When V_Ba (q = 0) in TaZrBa2O6 (space group No. 225) (supercell of 40 atoms) is calculated with AM05 (remark: doubtful), the near-Fermi-level density of states (DOS, window half-width ≈ 0.4 eV) is 0.143 states/eV per atom.

We ran DFT (PBEsol) on Sn3Si7 (space group No. 119) and found that its near-Fermi-level density of states (DOS, window half-width ≈ 0.4 eV) is 0.154 states/eV per atom.

When S_N (next to 6 Zr) in Zr2Hf2CN3 (space group No. 160) (1/12 substitution) is calculated with r2SCAN+rVV10, the near-Fermi-level density of states (DOS, window half-width ≈ 0.4 eV) is 0.249 states/eV per atom.

When Hf2Zr3N5 (space group C2/m) is calculated with DFT (PBEsol), the near-Fermi-level density of states (DOS, window half-width ≈ 0.4 eV) is 0.325 states/eV per atom.

When a neutral N interstitial in Ta2NbC3 (space group P-3m1) (24-atom cell) is calculated with optB88-vdW, the near-Fermi-level density of states (DOS, window half-width ≈ 0.4 eV) is 0.316 states/eV per atom.

When P_N in zirconium(III) nitride (space group No. 194) (12.5% P doping) is calculated with DFT (PBEsol), the near-Fermi-level density of states (DOS, window half-width ≈ 0.4 eV) is 0.279 states/eV per atom.

When a (11-20)-oriented surface of NiAs-type aluminium arsenide (space group No. 194) (3.7 Å thick film) is calculated with DFT (PBEsol) (remark: doubtful), the near-Fermi-level density of states (DOS, window half-width ≈ 0.4 eV) is 0.204 states/eV per atom.

We ran DFT-LDA on Cu substituting for Ni in CoNiGeSi (space group Pmm2) (12.5% Cu) (remark: doubtful: the average over energy may be far from the value at the Fermi level itself, and can even change the other way) and found that its near-Fermi-level density of states (DOS, window half-width ≈ 0.4 eV) is 0.575 states/eV per atom.

We ran DFT (PBEsol) on Se_As (next to 3 Al and 1 Ga) in Al3Ga4BN4As4 (space group No. 156) (1/8 substitution) and found that its near-Fermi-level density of states (DOS, window half-width ≈ 0.4 eV) is 0.109 states/eV per atom.

We ran DFT (PBEsol) on a (100)-oriented surface of PdPtSi2 (space group No. 31) (7.1 Å thick film) and found that its near-Fermi-level density of states (DOS, window half-width ≈ 0.4 eV) is 0.402 states/eV per atom.

We ran PW91 on W3Mo (space group No. 139) (biaxially strained by +1% in the (001) plane) (remark: doubtful) and found that its near-Fermi-level density of states (DOS, window half-width ≈ 0.4 eV) is 0.526 states/eV per atom.

When Bi_Ta in MoW2TaN4 (space group No. 164) (1/4 substitution) is calculated with DFT (r2SCAN), the near-Fermi-level density of states (DOS, window half-width ≈ 0.4 eV) is 0.418 states/eV per atom.

When V_Ge (q = 0) in Ti5Ge3 (space group No. 193) (supercell of 32 atoms) is calculated with DFT (PBEsol), the near-Fermi-level density of states (DOS, window half-width ≈ 0.4 eV) is 0.863 states/eV per atom.

We ran DFT (PBEsol) on Pb3K2P (space group No. 166) (remark: doubtful) and found that its near-Fermi-level density of states (DOS, window half-width ≈ 0.4 eV) is 0.415 states/eV per atom.

When MgScB4 (space group Pmmm) is calculated with DFT-LDA, the near-Fermi-level density of states (DOS, window half-width ≈ 0.4 eV) is 0.195 states/eV per atom.

When WTaN2 (space group No. 156) (biaxially strained by +0.8% in the (0001) plane) is calculated with PW91, the near-Fermi-level density of states (DOS, window half-width ≈ 0.4 eV) is 0.588 states/eV per atom.

We ran DFT-LDA on H_i (q = 0) in Na2H (space group No. 164) (supercell of 27 atoms) and found that its near-Fermi-level density of states (DOS, window half-width ≈ 0.4 eV) is 0.185 states/eV per atom.

When a neutral vanadium-on-Mo antisite defect in MoVN2 (space group No. 164) (supercell of 36 atoms) is calculated with DFT-LDA, the near-Fermi-level density of states (DOS, window half-width ≈ 0.4 eV) is 0.457 states/eV per atom.

We ran DFT (r2SCAN) on SrPtGe3 (space group I4mm) and found that its near-Fermi-level density of states (DOS, window half-width ≈ 0.4 eV) is 0.304 states/eV per atom.

When InMo6As (space group No. 200) is calculated with r2SCAN+SOC, the near-Fermi-level density of states (DOS, window half-width ≈ 0.4 eV) is 0.505 states/eV per atom.

We ran DFT (r2SCAN) on V_In (q = 0) in SnInAg6 (space group No. 123) (supercell of 32 atoms) and found that its near-Fermi-level density of states (DOS, window half-width ≈ 0.4 eV) is 0.310 states/eV per atom.

We ran DFT (PBEsol) on S_As in AlScAs2 (space group No. 166) (12.5% S doping) (remark: doubtful) and found that its near-Fermi-level density of states (DOS, window half-width ≈ 0.4 eV) is 0.275 states/eV per atom.

We ran DFT (PBEsol) on Sr3Zn4Sb4 (space group C2/m) and found that its near-Fermi-level density of states (DOS, window half-width ≈ 0.4 eV) is 0.361 states/eV per atom.

When V_Hf (q = 0) in HfTi2CN2 (space group No. 156) (supercell of 24 atoms) is calculated with DFT (r2SCAN), the near-Fermi-level density of states (DOS, window half-width ≈ 0.4 eV) is 0.251 states/eV per atom.

When a (100)-oriented surface of PtIrGe2 (space group No. 31) (7.4 Å thick film) is calculated with rev-vdW-DF2, the near-Fermi-level density of states (DOS, window half-width ≈ 0.4 eV) is 0.513 states/eV per atom.

When Ta3Nb5N8 (space group Pm) is calculated with DFT (r2SCAN), the near-Fermi-level density of states (DOS, window half-width ≈ 0.4 eV) is 0.162 states/eV per atom.

We ran DFT (PBEsol) on Nb_Ta in Al2TaTi (space group No. 47) (1/8 substitution) and found that its near-Fermi-level density of states (DOS, window half-width ≈ 0.4 eV) is 0.652 states/eV per atom.

We ran DFT (PBEsol) on a neutral N vacancy (next to 2 Nb and 4 Ta) in TaNb2N3 (space group Amm2) (30-atom cell) and found that its near-Fermi-level density of states (DOS, window half-width ≈ 0.4 eV) is 0.220 states/eV per atom.

We ran DFT (PBE) on W_Ti (site 2 of 3) in Ti3HfC3N (space group No. 160) (1/12 substitution) and found that its near-Fermi-level density of states (DOS, window half-width ≈ 0.4 eV) is 0.241 states/eV per atom.

We ran DFT (PBEsol) on Ca substituting for Ba in BaSrBi6 (space group P4/mmm) (1 in 4) and found that its near-Fermi-level density of states (DOS, window half-width ≈ 0.4 eV) is 0.536 states/eV per atom.

When V_Co (q = 0) in Co2CaAs2 (space group No. 139) (supercell of 25 atoms) is calculated with DFT (r2SCAN), the near-Fermi-level density of states (DOS, window half-width ≈ 0.4 eV) is 0.544 states/eV per atom, the spin polarization P close to the Fermi level is 1.49 %, the total magnetization of the cell is 7.402 μB and the highest spin moment of any atom is 0.889 μB.

We ran DFT (r2SCAN) on Nb_Sn in SnZrSe4 (space group No. 10) (1/4 substitution) and found that its near-Fermi-level density of states (DOS, window half-width ≈ 0.4 eV) is 0.192 states/eV per atom.